Within DFT-HSE06, orthorhombic YRuCu [Imma] (+2% biaxial strain in the (001) plane, other dimensions held) is found to have a density of states within about 0.2 eV of the Fermi level of 0.488 states/eV per atom, an energy relative to the unstrained cell of 12.80 meV/atom and a mean in-plane stress, positive in tension of 5.671 GPa. Within DFT-r2SCAN, ReNi5 [P-62m] is found to have a density of states within about 0.2 eV of the Fermi level of 1.249 states/eV per atom. Within DFT-PBEsol, tetragonal ZrTiAg [I4mm] (+2% uniaxial strain along [100], other dimensions held) is found to have a density of states within about 0.2 eV of the Fermi level of 0.704 states/eV per atom, a mean Fermi velocity of 3.222 10⁵ m/s, an energy relative to the unstrained cell of 3.777 meV/atom and a uniaxial stress, positive in tension of 3.314 GPa. Within DFT-r2SCAN, tetragonal Sc2ZrIn [P4/mmm] (+2% biaxial strain in the (001) plane, other dimensions held) is found to have a density of states within about 0.2 eV of the Fermi level of 0.895 states/eV per atom, a mean Fermi velocity of 3.246 10⁵ m/s, an energy relative to the unstrained cell of 9.132 meV/atom and a mean in-plane stress, positive in tension of 3.018 GPa. tetragonal NiCuIn4 [P4/mmm] (at 1.5 GPa) was studied in DFT-r2SCAN, where its density of states within about 0.2 eV of the Fermi level equals 0.333 states/eV per atom. Within OFR2, cubic TiNi2 [Fd-3m] is found to have a density of states within about 0.2 eV of the Fermi level of 1.259 states/eV per atom. tetragonal La2InGa [P4/mmm] was studied in SCAN, where its density of states within about 0.2 eV of the Fermi level equals 0.538 states/eV per atom and its mean Fermi velocity equals 3.885 10⁵ m/s. LaNi2B2C [I4/mmm] (on the lattice of LaIr2B2C) was studied in r2SCAN+rVV10, where its density of states within about 0.2 eV of the Fermi level equals 0.455 states/eV per atom.